DFT results

compound  system  theory  remark  transition-state energy relative to the adsorbed state [eV]  ΔE‡ measured from the infinitely separated reactants [eV]  E_b,rev referenced to the adsorbed products [eV]
hydroxylated α-cristobalite SiO2(101) with 4.9 single silanols per nm²  reaction O-AlMeCl* + H2O → O-AlCl(OH)* + CH4 (co-reactant's ligand exchange; following O-H* + AlMe2Cl → O-AlMeCl* + CH4; the grafted Al is bonded to one O and one OH of the surface), in-plane supercell area 1.63 nm²  r2SCAN+rVV10  this method missed its lab check on barriers  1.12  0.00  1.65